DFT results

formula	symmetry	system	method	remark	result
Al2InGa3N3P3	P31m, #157	-	DFT (r2SCAN)	-	unit-cell edge length a 6.122 angstrom; c-axis lattice parameter 5.875 angstrom; density 4.467 g/cm^3; average nearest-neighbour interatomic distance 2.079 angstrom
matlockite-type SrFCl	P4/nmm	+3% uniaxial strain along [100]	DFT-LDA	doubtful	reciprocal of the direction-averaged inverse hole effective mass 1.399 m_e